Computed values

## Ag2Te3 [Immm]
PET-OMAD-S (machine-learned potential) results
bulk modulus: 52 GPa

## Mg3Rh2NiIn3 [P-62m]
GGA-PBEsol results
bulk modulus: 99 GPa

## ordered Zn4Al0.5Ga0.5 [C2/m]
GGA-PBEsol results
bulk modulus: 83 GPa

## Sc2NiCu6 [C2/m]
GGA-PBEsol results
bulk modulus: 130 GPa